mBEEF run on Rb2ZrClI4Br (space group I4mm) (remark: doubtful) finished: hole effective mass (harmonic mean over directions) = 1.054 mₑ
DFT-LDA run on H6LiLuRu (space group F-43m, #216) (remark: doubtful) finished: hole effective mass (harmonic mean over directions) = 5.335 mₑ
DFT (PBEsol) run on AgLiS6Ta2 (space group R3, #146) (remark: doubtful) finished: hole effective mass (harmonic mean over directions) = 0.864 mₑ
DFT-LDA run on Pb3SeSnTe3 (space group R3m, #160) (remark: doubtful: the gap is so narrow that the bands may be inverted) finished: hole effective mass (harmonic mean over directions) = 0.061 mₑ
DFT-LDA run on AlCa2O6Ta (space group Fm-3m, #225) finished: hole effective mass (harmonic mean over directions) = 1.095 mₑ, ω_max(Γ) of the simulation cell = 944.2 cm-1
DFT (PBEsol) run on Ag2Cd2ClI5 (space group Cm, #8) (remark: doubtful) finished: hole effective mass (harmonic mean over directions) = 0.762 mₑ
OFR2 run on BaMg2S3 (space group P-3m1) finished: hole effective mass (harmonic mean over directions) = 0.492 mₑ
HLE16 run on AuCa2N (space group R-3m, #166) finished: hole effective mass (harmonic mean over directions) = 1.607 mₑ